Compound & System & Theory & Remark & A_iso(⁶⁷Zn) [MHz] & Principal value of A(⁶⁷Zn) with the smallest magnitude [MHz] & Intermediate-magnitude principal value of the ⁶⁷Zn hyperfine tensor [MHz] & ⁶⁷Zn HFC tensor principal value of greatest magnitude [MHz] \\
\hline
am-InGaZnO4 & Zn atom (neighbours O at 1.88, 1.94 and 1.97 Å; nearest metal Zn at 2.95 Å; 2.09 Å from the defect) at an O vacancy (charge +1; the missing O was bonded to 1 In, 1 Ga and 1 Zn; nearest metals In at 1.9 Å, Zn at 2.1 Å, Ga at 2.3 Å, In at 3.0 Å and In at 3.4 Å) & HSE06 on r²SCAN geometries & not checked against measurements; a learned potential made the glass; it may ionize in a larger cell; the isotropic part lacks core polarization; this form is never the stable one in HSE06 & 97.0 & 91.0 & 94.0 & 107 \\